I-42d ZnSnSb2(110) on I-42d AgGaTe2(110) / r2SCAN+rVV10 with HSE06 band edges (remark: not checked against measurements) / band offset VBM(ZnSnSb2) − VBM(AgGaTe2) 0.56 eV / band offset CBM(ZnSnSb2) − CBM(AgGaTe2) -0.14 eV
I-4 ZnIn2Se4(100) on R3m BaTiO3(11-20) / r2SCAN+rVV10 with HSE06 band edges / band offset VBM(ZnIn2Se4) − VBM(BaTiO3) 1.72 eV / band offset CBM(ZnIn2Se4) − CBM(BaTiO3) -0.13 eV